First-principles data

the NaZnP (100) surface (space group P4/nmm) (t_film = 8.0 Å) was studied in PBE+D3(BJ) (remark: doubtful: it includes the strain energy of another functional's geometry), where its specific surface energy equals 0.81 J/m^2. MgZn₃O₄ (space group Pm3̄m) was studied in PBE, where its a-axis lattice constant equals 4.310 angstrom. the MgScAlO₄ (112̄0) surface (space group R3m) (t_film = 8.2 Å) was studied in PBE, where its average nearest-neighbour interatomic distance equals 1.911 angstrom, its vertical distance between the film's topmost and bottommost nuclei equals 6.872 angstrom and its shortest interatomic contact equals 1.777 angstrom. B2AlN3 (space group I-4m2) was studied in PBE0@PBE, where its calculated Eg equals 5.25 eV. A Hf dopant on a Sc site in C14 ScOs₂ (1 in every 12 substituted) was studied in optB86b-vdW (remark: doubtful: it includes the strain energy of another functional's geometry), where its energy of substitution equals -0.01 eV. Within r2SCAN+D3(BJ)-ATM, neutral interstitial Mg in MgS (space group P6₃mc) (64-atom host supercell) is found to have a net spin magnetisation per cell of 0.000 Bohr magnetons and a highest spin magnetic moment among all atomic sites of 0.000 Bohr magnetons. Within PBEsol, a Sb dopant on an As site in TaAs (space group I4₁md) (1 in every 18 substituted) is found to have an a-axis lattice constant of 3.446 angstrom, a cell length c of 11.65 angstrom, a mean dopant-site bond length (CN = 6) of 2.702 angstrom and a relative variation of the volume per atom of 1.108 %. A Ge dopant on a Sn site in SnSb₂Se₂Te₂ (space group R3̄m) (1 in every 4 substituted) was studied in r2SCAN, where its electronic DOS in a window of about ±0.4 eV centered on the Fermi energy equals 0.384 states/eV per atom.